DFT results

Compound & System & Theory & Remark & Diagonal component of the surface stress tensor along the 5.08 Å cell edge (tension positive) [N/m] & τ$_{⊥}$ (surface stress normal to the 5.08 Å cell edge, tension positive) [N/m] & Unsigned shear surface stress along the cell's 5.08 Å side [N/m] \\
\hline
freestanding ZrO$_{2}$ membrane with (110) faces and 8 cation layers, derived from the tetragonal P42/nmc polymorph & indexed on a 3.6 × 3.6 × 5.2 Å cell, with 2 H2O taken up on each face per 26 Å² cell & r²SCAN+rVV10 & not checked against measurements & -0.69 & 0.24 & 0.01 \\